r2SCAN on HSE06 geometries run on ordered Hf0.5Zr0.5O2 in Pc, #7, gallium at the hafnium position adjacent to silicon at the hafnium position, polar orthorhombic phase, Hf and Zr in alternate (001) planes, charge 0, spin 1/2, about C1 symmetry, nucleus: O with 1 Si at 1.74 Å and 1 Zr at 2.39 Å, with the most spin (remark: a lower, rearranged state exists; in a test radical the isotropic part was over 25% off the all-electron value) finished: isotropic ¹⁷O hyperfine constant A_iso = -89.1 MHz, ¹⁷O dipolar hyperfine coupling T (A∥ = a_iso + 2T) = -107 MHz
PBEsol on HSE06 geometries run on HfSiO4 in I41/amd, La on Hf's site next to a vacancy of O, charge +2, spin 1/2, about C1 symmetry, nucleus: O with 1 Si at 1.64 Å and 2 Hf at 2.11 to 2.26 Å, 2.68 Å from the atom with the most spin (remark: the defect's images may have set the spin's place) finished: isotropic ¹⁷O hyperfine constant A_iso = -4.39 MHz, ¹⁷O dipolar hyperfine coupling T (A∥ = a_iso + 2T) = -2.68 MHz, ¹⁷O C_Q = 3.06 MHz, net spin within the atom's Voronoi cell = 0.015 electrons
PBEsol on HSE06 geometries run on monoclinic gallium oxide, lead at the gallium position, charge 0, spin 1/2, on the Ga site with 6 O at a mean 2.00 Å, about Cs symmetry, nucleus: O with 3 Ga at 1.86 to 2.07 Å and 1 Pb at 2.34 Å, 2.34 Å from the atom with the most spin, mean of 2 alike (remark: this charge is never the stable one) finished: isotropic ¹⁷O hyperfine constant A_iso = -46.6 MHz, ¹⁷O dipolar hyperfine coupling T (A∥ = a_iso + 2T) = -10.3 MHz, ¹⁷O C_Q = -2.52 MHz, net spin within the atom's Voronoi cell = 0.068 electrons
r2SCAN on HSE06 geometries run on monoclinic hafnium oxide, carbon at the oxygen position adjacent to lanthanum at the hafnium position, charge -2, spin 1/2, on the O site with 4 Hf at a mean 2.20 Å, about C1 symmetry, nucleus: O with 3 Hf at 2.04 to 2.17 Å, 2.85 Å from the atom with the most spin (remark: in a test radical the isotropic part was over 25% off the all-electron value) finished: isotropic ¹⁷O hyperfine constant A_iso = -13.6 MHz, ¹⁷O dipolar hyperfine coupling T (A∥ = a_iso + 2T) = -4.96 MHz